Formula  Case  Method  Remark  Rhodium-oxygen distance in the activated complex (bond being broken) [Å]  abs(ν_imag) at the TS, rigid slab [cm⁻¹]  q_ads(TS), net Bader charge [e]  ZPE difference between transition state and initial state [eV]
reaction Rh(hfac)(CO)2* → Rh(CO)2* + hfac* on Rh(111) precovered with 2.5 CH3 per nm²  1.57 nm² cell, hfac: hexafluoroacetylacetonate  rev-vdW-DF2  the barrier may be too high, as the path starts above the reactants' lowest state; the search may have missed a lower arrangement of the layer  3.15  47  -1.29  -0.03